Simulation summary

r2SCAN + T-matrix and Boltzmann transport run on diamond cubic Si (Fd-3m, no. 227), substitutional Ag impurity, charge state +1, free-carrier scattering neglected (remark: this method missed its lab check on dopants that give free carriers; may not be converged in the phonon mesh; rough, as its electronic state depends on the k-points; sensitive to a small gap between the defect's levels) finished: defect concentration nd that lowers κL by 10% at 300 K = 8.1e+17 per cm³, defect concentration nd that lowers κL by 50% at 300 K = 2e+19 per cm³
rev-vdW-DF2 run on CH3CH2CC* → CH3CHCC* + H* on Co/Si-terminated CoSi2(110) finished: d(C–H) at the transition state for the bond being cleaved = 1.64 Å, modulus of the imaginary harmonic frequency of the transition structure on a rigid slab = 734 1/cm, Bader charge on the adsorbate in the transition state (net) = -2.21 e, zero-point vibrational energy correction to the forward reaction barrier = -0.15 eV
LAK + Boltzmann transport with a constant mean free path run on Ni2B (I4/mcm), r2SCAN structure (remark: the same calculation in r2SCAN missed its lab check) finished: ordinary RH at 295 K (H ∥ a, low-field limit, negative if electron-like) = 1.19 ×10⁻¹⁰ m³/C, initial slope dρ_H/dB of the ordinary Hall resistivity at 295 K for B ∥ c (negative if electron-like) = -0.995 ×10⁻¹⁰ m³/C, orientation-averaged normal Hall coefficient at 295 K (low field, negative for n-type conduction) = 0.458 ×10⁻¹⁰ m³/C
LDA run on Sr-deficient SrTiO3 perovskite (1 Sr vacancy and 2 H on interstitial sites per 4 f.u.), minimum-energy configuration among those sampled, fully optimized, Cm symmetry, a ≤ b ≤ c in pseudocubic notation (remark: the same calculation in r2SCAN+rVV10 missed its lab check; the cell is polar, so this may be a frozen ferroelectric's response; omits the quantum motion that keeps real SrTiO3 non-polar) finished: soft-mode frequency along the a axis = 40 1/cm, soft-mode frequency along the b axis = 120 1/cm, c-axis soft-mode frequency = 69 1/cm, soft-mode share of the a-axis lattice permittivity = 0.96, soft-mode share of the b-axis lattice permittivity = 0.12, soft-mode fraction of the ionic dielectric tensor component ε_ion,cc = 0.14
RPBE ΔSCF on r2SCAN+rVV10 geometries run on clean Ru(0001) surface, C atom (bonded to 3 H and N, and to Ru of the surface; one of 2 alike) of intact adsorbed Ta(NMe2)5, areal coverage of 0.99 per square nanometer (remark: its lab check passed, but had no case like this; at best metastable, as a reacted form is lower) finished: C 1s core-level binding energy (CLBE, Fermi-level reference, aligned to one measured peak) = 285.11 eV
rev-vdW-DF2 with spin-orbit coupling run on InSe/Ga2Te3 heterobilayer with polar α-In2Se3-type Ga2Te3, 1×1 on 1×1 supercell, polar layer strained to match, on reversing its polarization from pointing away from InSe to pointing toward it (remark: not checked against measurements; rough, as the gap is nearly or fully closed) finished: Δ[⟨φ⟩(InSe atoms) − ⟨φ⟩(polar-layer atoms)] = 0.440 V
PBEsol run on barium-doped tetragonal Hf0.5Zr0.5O2 (space group P42/nmc) with Ba on 3.12% of its cation sites and compensating vacancies on 1.56% of its O sites, in-plane cell vectors of the polar phase's (111) plane scaled by +2% biaxial strain, own orientation of lowest energy, one special quasi-random Zr16Hf15BaO63 cell (remark: the same calculation in r2SCAN+rVV10 missed its lab check; the tetragonal cell is distorted, and is tetragonal only on average) finished: average clamped static dielectric constant = 32.2, strain-clamped static relative permittivity normal to the film, c axis at about 55° to the normal = 27.1, smallest eigenvalue of the static εr tensor at zero strain change = 26.7, median principal value of the static relative permittivity tensor, constant strain = 27.7, largest principal static relative permittivity ε^S = 42.2
r2SCAN-D4//ωB97X-D3(BJ) run on gas-phase ion-pair formation e⁻ + AlH(NEtMe2) → Al(NEtMe2)⁺ + H⁻ + e⁻ (remark: not checked against measurements) finished: thermodynamic energy threshold E_thr at 0 K = 7.06 eV